Calculations on a (001) thin film of Pt6Cu5Sb (around 12 Å in thickness, indices relative to the ordered structure's axes, outermost Cu exchanged for Au) with GGA-PBEsol yield a work function Φ of 5.53 eV. Calculations on a neutral Te interstitial in Sc3Te4 (space group Pbam) (28-atom cell, Sc-rich) with LDA (remark: doubtful: it includes the strain energy of another functional's geometry) yield a formation energy of 3.54 eV. Calculations on ZrMoCr2C2 (space group P4mm, tetragonal) with r²SCAN yield an atomic volume of 11.8 A^3/atom. With SCAN+rVV10, we obtain for Pb2CdS3(100) surface (space group Imm2, orthorhombic) (4.2 Å thick layer) an ionization energy of 5.34 eV. With HSE, we obtain for KNa2YI6 (space group R3) a computed largest gap near EF of 4.515 eV and a computed HOMO-LUMO gap of 4.515 eV. With r²SCAN, we obtain for neutral B on the Si site in Ni6BSi2 (space group P31m, trigonal) (27-atom supercell, referenced to the pure elements) a formation energy of 1.29 eV. Calculations on CaAl2O4(010) surface (space group P2_1/m, monoclinic) (3.8 Å thick layer) with LDA yield an electron affinity of 1.68 eV. With r²SCAN, we obtain for Hf4Ti2Si3Ge (space group Cm, monoclinic) a ρ_calc of 9.133 g/cm^3, a ⟨dNN⟩ of 2.541 Å, an a-axis length of 10.89 Å, a lattice parameter b of 3.765 Å, a length of lattice vector c of 9.722 Å and an angle between the a and c axes of the conventional cell of 118.2 deg. With optPBE-vdW, we obtain for Ru at a substitutional site in Nb (space group Im-3m, cubic) (1 of 32 replaced) an average DOS within approximately ±0.4 eV of the Fermi level of 1.362 states/eV per atom. With r²SCAN, we obtain for Sc2Rh4ZnSn(10-10) surface (space group R-3m, rhombohedral) (6.4 Å thick layer) a ⟨dNN⟩ of 2.578 Å, a z_max − z_min of the slab's atomic positions of 5.309 Å and a separation of the closest pair of atoms of 2.440 Å. Calculations on ScZr4In5(101) surface (space group P4/mmm, tetragonal) (9.3 Å thick layer) with r²SCAN yield a work function Φ of 3.69 eV. With GGA-PBEsol, we obtain for Na3SmBr6(11-20) surface (space group R-3, rhombohedral) (3.7 Å thick layer) a magnetization M of 0.50 μB/atom. Calculations on In2Al2P3As(11-20) surface (space group P3m1, trigonal) (8.1 Å thick layer) with sX-LDA yield an electron affinity of 3.77 eV. Calculations on neutral Ni on the Mg site in MgScNiCu (space group F-43m, cubic) (32-atom supercell, referenced to the pure elements) with r²SCAN yield a formation energy of 0.57 eV. Calculations on a Ge atom occupying a Ga lattice site in Ga2Al (space group P4/mmm, tetragonal) (1 of 36 replaced) with GGA-PBEsol yield an average DOS within approximately ±0.4 eV of the Fermi level of 0.393 states/eV per atom. With GGA-PBEsol, we obtain for CoPdNi2(11-20) surface (space group P-6m2, hexagonal) (7.7 Å thick layer) a computed VBM–CBM gap of 0.00 eV. With HISS, we obtain for Al substituting for Fe in a sheet of Fe2Ga2S5 (1 in 8) (remark: not the ground state) a net μ_spin per cell of 27.16 μ_B and a largest local spin magnetic moment μ_spin of 3.615 μ_B. With WC, we obtain for a Cl atom occupying a Se lattice site in Cd2SnS2Se (space group P3m1, trigonal) (1 of 4 replaced) a computed HOMO-LUMO gap of 0.000 eV. With GGA-PBEsol, we obtain for the (110) surface of Rh3Ni (space group Pmmm) (4.3 Å film) a work function Φ of 5.29 eV. With OFR2, we obtain for the (110) surface of TaCoCuAl (space group F-43m) (8.4 Å film) a work function Φ of 4.61 eV. With r²SCAN, we obtain for PtPd2Ni4(11-20) surface (space group R3m, rhombohedral) (6.6 Å thick layer) an average DOS within approximately ±0.2 eV of the Fermi level of 0.807 states/eV per atom, a spin polarization near the Fermi level of -58.22 % and a largest local spin magnetic moment μ_spin of 1.177 μ_B. With GGA-PBEsol, we obtain for Ba2UCoS6 (space group Fm-3m, cubic) an a-axis length of 9.557 Å. With r²SCAN, we obtain for Fe substituting for Sn in SnS2 (space group I41/amd) (1 in 8) a ΔE_sub of 0.94 eV. With HSE, we obtain for Y3Ag4InS8 (space group C2/m, monoclinic) a computed largest gap near EF of 2.057 eV and a computed HOMO-LUMO gap of 2.057 eV.